Q: What does optB86b-vdW give for Nb2WHfO8 (Cmmm)?
A: The density of states N(E) averaged over approximately E$_F$ ± 0.4 eV is 0.490 states/eV per atom.

Task: estimate the PBEsol+SOC result for intermetallic Co$_2$NiIn$_3$ (P4/mmm, #123).
Answer: density of states N(E) averaged over approximately E$_F$ ± 0.4 eV 0.708 states/eV per atom, maximum site-projected spin moment 0.601 μ_B and magnitude of the largest atomic orbital magnetic moment 0.038 μ_B